ferroelectric LiNbO3 (space group R3c), Ga on Nb's site by G₀W₀@r2SCAN + r2SCAN relaxation energies (remark: the host's gap is unsure; the carriers probably lie mostly on the host's atoms; not converged with the cell's size; not checked against measurements) → (+3/+2) triple donor level above the valence band 0.75 eV
4H-SiC, Ge replacing Si paired with H at an interstitial site, 4H polytype, charge 0, spin 1/2, on the quasi-cubic site of Si, about Cs symmetry, nucleus: C with 3 Si at 1.87 to 1.90 Å, 1 Ge at 1.96 Å and 1 H at 2.11 Å, 2.11 Å from the atom with the most spin, mean of 2 alike by HSE06 (remark: this charge is never the stable one) → principal ¹³C hyperfine coupling constant of smallest magnitude 17.3 MHz, ¹³C hyperfine principal value A2 (intermediate in magnitude) 17.3 MHz, principal ¹³C hyperfine coupling constant of largest magnitude 28.8 MHz, core polarisation term of the ¹³C isotropic HFCC -2.96 MHz
P6_3mc ZnO with a substitutional Sn_Zn concentration of 8.8×10²⁰ cm⁻³ (2.08% of Zn sites), periodic array of neutral dopants, at the undoped r2SCAN lattice, no spin-orbit coupling by HSE06 on r2SCAN geometries (remark: not checked against measurements; one dopant per cell can't show mixed charge states) → host-band free-carrier count per dopant 0.00
α-Ta2C, r2SCAN structure by r2SCAN + spin-orbit coupling → Fermi velocity averaged over the Fermi surface 5.56 ×10⁵ m/s